Within r²SCAN with half a core hole, an O atom (neighbours Ga at 1.83 Å (which has 4 O), Zn at 2.07 Å (4 O), Zn at 2.07 Å (3 O), In at 2.14 Å (6 O); 3.06 Å from the defect) at an O vacancy (charge +2; the missing O was bonded to 1 In, 1 Ga and 1 Zn; nearest metals Zn at 2.1 Å, In at 2.5 Å, Ga at 3.0 Å, Ga at 3.1 Å and Ga at 3.5 Å) in a-InGaZnO4 (cooling rate 270 K/ps) (1 eV smearing, energy calibration from the experimental ZnO peak position) (remark: such values missed their lab check; a learned potential made the glass) is found to have an onset of the O K-edge absorption (where the cross-section reaches 0.25 Mb) of 532.33 eV, a centroid of the O K-edge absorption (over 528 to 548 eV) of 539.06 eV, a peak energy of the O K-edge absorption (1st of 3 peaks) of 534.9 eV, a peak energy of the O K-edge absorption (2nd of 3 peaks) of 538.1 eV and a peak energy of the O K-edge absorption (3rd of 3 peaks) of 540.7 eV.